Simulation summary

Q: What does r2SCAN meta-GGA give for Sc3Mg2Co in Cmmm?
A: The volume is 21.9 Å³ per atom.

Task: estimate the r2SCAN meta-GGA result for Sr2Au3ZnIn4 in P-4m2.
Answer: volume 24.7 Å³ per atom

Q: What does r2SCAN meta-GGA give for LiGdSi in P-62m?
A: The volume is 20.7 Å³ per atom.

Task: estimate the r2SCAN meta-GGA result for Ca4Ni3(CN)2C in C2/m.
Answer: volume 14.8 Å³ per atom